1. SrMg$_2$WN$_4$ (space group No. 31): r²SCAN largest ω$_{LO}$ among the polar modes 935 cm⁻¹
2. Co(NH$_3$)$_2$Cl$_2$ (space group No. 12): r²SCAN+U+rVV10 and HSE06 largest ω$_{LO}$ among the polar modes 3524 cm⁻¹